Mg₃V₂O₈ (magnesium orthovanadate) (Cmce), at T = 300 K by DFT-r2SCAN → cubic anharmonic force as a percentage of the harmonic force at classical thermal displacements 15, four-phonon share of heat-carrying phonon scattering in per cent 4, Wigner coherence term as a percentage of total κ_L 6